Simulation summary

At the r2SCAN+rVV10 level, an isolated HfO2(101) slab of 6 cation layers cleaved from the bulk polar orthorhombic Pmn21 phase (indexed on a 3.4 × 5.1 × 3.8 Å cell, with 1 H2O taken up on each face per 26 Å² cell, faces named by its polarization as cut) (remark: not checked against measurements; the film left that phase as it relaxed, and what it became depends on the search) shows an expansion (+) or contraction (−) of the 1–2 cation layer spacing relative to bulk (numbering starts at the face the polarization points toward) of 3.0 %, an expansion (+) or contraction (−) of the 2–3 cation layer spacing relative to bulk (numbering starts at the face the polarization points toward) of 2.7 %, an expansion (+) or contraction (−) of the 3–4 cation layer spacing relative to bulk (numbering starts at the face the polarization points toward) of 2.4 %, an expansion (+) or contraction (−) of the 4–5 cation layer spacing relative to bulk (numbering starts at the face the polarization points toward) of 2.5 % and an expansion (+) or contraction (−) of the 5–6 cation layer spacing relative to bulk (numbering starts at the face the polarization points toward) of 1.9 %.